{"compound": "hexagonal Pd2Ge", "space_group": "P-62m", "method": "r²SCAN", "remark": "doubtful: it includes the strain energy of another functional's geometry", "energy of formation [eV/atom]": -0.5}